rigid-ion Morse (force field) gives Ba2SrTi3O9 [Amm2, no. 38] (remark: doubtful) a lowest optical phonon frequency at Γ (imaginary shown as negative) of 91.33 cm^-1.
HSEsol gives GaP [P63/mmc, no. 194] a calculated Eg of 0.00 eV. In the lab, GaP (zincblende, F-43m) shows a band gap of 2.27 eV (300 K).
Buckingham (force field) gives TiO2(B) (-3% isotropic strain within the (001) plane) an E(ε) − E(0) of 28.10 meV per atom and a mean biaxial stress (tension positive) of -13.21 GPa.
PET-OMat-S (machine-learned potential) predicts that HfCrN2 [P-6m2, no. 187] has a B0 of 287 GPa.
PBE+D3(BJ) predicts that a free-standing 2D crystal of GeSSe (isotropic in-plane strain of -1%) has a lowest optical phonon frequency at Γ (imaginary shown as negative) of 99.67 cm^-1.
r2SCAN predicts that TiWNbC2 [R3m, no. 160] has a calculated density of 9.538 g/cm³, a mean nearest-neighbour (NN) spacing of 2.137 angstrom, a unit cell dimension a of 3.100 angstrom, a length of lattice vector c of 21.88 angstrom and an average of the 6 shortest interatomic distances from the Nb site of 2.240 angstrom.
PBEsol predicts that ordered MgIn0.5Al1.5O4 [R-3m, no. 166] (-1.5% isotropic strain within the (10-10) plane) has a length of lattice vector c of 14.62 angstrom, a calculated density of 4.353 g/cm³, a mean nearest-neighbour (NN) spacing of 1.936 angstrom, a minimum first-shell distance around O of 1.902 angstrom, a distance from oxygen to the furthest atom in its first coordination sphere of 2.120 angstrom and a strain along the (10-10) plane normal of 1.170 %.
LDA predicts that In2ScGa2AlN6 [Cm, no. 8] has an average electron effective mass of 0.20 m_0.
LAK predicts that CrInF5 [Immm, no. 71] has a magnetization M of 0.57 μ_B/atom.
PBEsol predicts that MoGeSi [I4mm, no. 107] (+1.6% isotropic strain within the (001) plane) has a strain along the (001) plane normal of -0.624 %.
HSE06@PBE gives SnGeSi2O8 [C2] a calculated Eg of 5.25 eV.
r2SCAN gives InAlN2 [P-6m2] a volume per atom of 12.6 Å³ per atom.
MACE-MPA-0 (machine-learned potential) gives CuAl4 [R-3m, no. 166] a B0 of 86 GPa.
PBEsol gives Sr2MgB2Se6 [C2/m, no. 12] a formation energy per atom of -0.93 eV/atom.
rSCAN predicts that Tl2CO3 [P63/mcm, no. 193] has a formation energy per atom of -1.19 eV/atom. Experiment gives Tl2CO3 (C2/m) a formation enthalpy of -700 kJ/mol (298 K).
LDA gives InAl2BN4 [P3m1, no. 156] a calculated min. direct gap of 1.305 eV.
r2SCAN gives Hf2Zr3VN6 [C2, no. 5] (+3% strain applied along the [010] axis) a mean transverse normal strain of -0.806 %.
SevenNet-0+D3(BJ) (machine-learned potential) gives SnSSe [P3m1, no. 156] (-0.8% isotropic strain within the (0001) plane) an E(ε) − E(0) of 1.083 meV per atom and a mean biaxial stress (tension positive) of -0.916 GPa.
PET-OMAD-S (machine-learned potential) gives ordered PbS0.25Se0.5Te0.25 [P3m1, no. 156] (remark: without LO-TO splitting) a highest Γ-point phonon frequency of 204 cm^-1.
WC gives a free-standing 2D crystal of ordered GeS0.5Se0.5 (isotropic in-plane strain of +2%) a mh* (harmonic average over directions) of 0.247 m_0, an E(ε) − E(0) of 5.988 meV per atom and an average in-plane stress (tensile positive) of 1.221 N/m.
PBE+D3(BJ) predicts that ScB5N6 [R32, no. 155] has an average electron effective mass of 0.69 m_0.
PBE+U gives MgGdPtIn3 [Pmma, no. 51] a highest spin magnetic moment among all atomic sites of 6.980 Bohr magnetons.
PET-MAD-S 1.6 (machine-learned potential) gives MgGa2As2 [R-3m] a B0 of 64 GPa.
PBEsol predicts that ordered Cd0.5Zn0.5Se [P3m1, no. 156] (remark: without LO-TO splitting) has a highest Γ-point phonon frequency of 210 cm^-1.